First-principles data

Crystal, Symmetry, Case, Functional, Remark, Result
wurtzite GaN, P63mc, "Au on Ga's site, net spin 2 μB at charge 0 and 1 μB at charge -1", HSE06 + one-dimensional multiphonon theory, "from an extrapolated curve; other routes probably dominate; such values missed their lab check badly, and real capture can be far faster", direct multiphonon capture cross-section at 300 K (electron capture at charge 0) 7.9e-22 cm²; direct multiphonon capture cross-section at 150 K (electron capture at charge 0) 1.4e-22 cm²; direct multiphonon capture cross-section at 450 K (electron capture at charge 0) 5.5e-21 cm²; direct multiphonon capture coefficient at 300 K (electron capture at charge 0) 2.1e-14 cm³/s; activation energy of the capture cross-section near 300 K (electron capture at charge 0) 0.10 eV; direct multiphonon capture cross-section at 300 K (hole capture at charge -1) 1.7e-19 cm²
monoclinic HfO2, P21/c, "vacancy of Hf, net spin 1 μB at charge +1 and 0 μB at charge 0", HSE06 + one-dimensional multiphonon theory, "the same atoms are lower as another defect; the host also self-traps holes; from an extrapolated curve; such values missed their lab check badly, and real capture can be far faster", direct multiphonon capture cross-section at 300 K (hole capture at charge 0) 2.4e-15 cm²; direct multiphonon capture cross-section at 150 K (hole capture at charge 0) 2.9e-15 cm²; direct multiphonon capture cross-section at 450 K (hole capture at charge 0) 2.1e-15 cm²; direct multiphonon capture coefficient at 300 K (hole capture at charge 0) 1.6e-08 cm³/s; activation energy of the capture cross-section near 300 K (hole capture at charge 0) -0.01 eV
β-trisilicon tetranitride, -, "nitrogen-site antimony, N sublattice position coordinated by 3 Si atoms, mean separation 1.74 Å, total spin magnetization 1 μB (charge state -1), 0 μB (charge state -2), metastable state of the -2 defect", DD-r2SCAN + one-dimensional multiphonon theory with HSE06 coupling, "it has rearranged away from the named sites; one charge is never the lowest (negative U); such values missed their lab check badly, and real capture can be far faster", direct multiphonon capture cross-section at 300 K (electron capture at charge -1) 1.1e-16 cm²
InGaZnO4, P2/m, "Os on Ga's site, with its cations ordered, net spin 2 μB at charge +3 and 1 μB at charge +2", r2SCAN + one-dimensional multiphonon theory with HSE06 coupling, "the carrier changes its orbital on the way; from an extrapolated curve; other routes probably dominate; such values missed their lab check badly, and real capture can be far faster", direct multiphonon capture cross-section at 300 K (electron capture at charge +3) 4.3e-16 cm²